PBE predicts that TiNbAl6 (Cmmm) has a density of states within about 0.4 eV of the Fermi energy of 0.324 states/eV per atom. LDA gives P substituting for Si (PSi) (next to 2 C) in C3GeSi3Sn (No. 8) (8.33% P-doped) a density of states within about 0.4 eV of the Fermi energy of 0.112 states/eV per atom. PBE gives a neutral Cd vacancy in BaCdAlSi2 (P3m1) (30-atom cell) a density of states within about 0.4 eV of the Fermi energy of 0.353 states/eV per atom. PBE gives In3O6Ti (No. 146) (remark: doubtful) a density of states within about 0.4 eV of the Fermi energy of 0.285 states/eV per atom and a degree of spin polarisation around E_F of 35.77 %. PBEsol gives full-Heusler Co2FeIn (remark: doubtful: the average over energy may be far from the value at the Fermi level itself, and can even change the other way) a density of states within about 0.4 eV of the Fermi energy of 0.597 states/eV per atom and a degree of spin polarisation around E_F of -29.69 %. r²SCAN+rVV10 gives vanadium substituting for W (site 2 of 2) in C2SiW (No. 156) (1 out of 8) (remark: doubtful: the cells may differ in a second way, such as a distortion that only some of them made, so their differences needn't come from the stated change) a density of states within about 0.4 eV of the Fermi energy of 0.343 states/eV per atom. LDA gives a neutral Co vacancy (VCo) (site 1 of 2) in Co3NiSi8 (No. 65) (cell size N_atoms = 24) a density of states within about 0.4 eV of the Fermi energy of 0.278 states/eV per atom. optB88-vdW predicts that a neutral Re vacancy (VRe) in cubic O3Re (cell size N_atoms = 32) has a density of states within about 0.4 eV of the Fermi energy of 0.391 states/eV per atom.